Computed values

According to rev-vdW-DF2, RuHCl3 adsorbed on Al-terminated RuAl(100) has a minimum bond length from adsorbed-species ruthenium to surface aluminum of 2.52 Å, a minimum bond length from adsorbed-species chlorine to surface aluminum of 2.27 Å, a minimum bond length from adsorbed-species hydrogen to surface aluminum of 1.83 Å, a longest Ru-Cl bond length in the adsorbate of 2.50 Å and an internal Ru-H bond length of the adsorbate of 1.65 Å.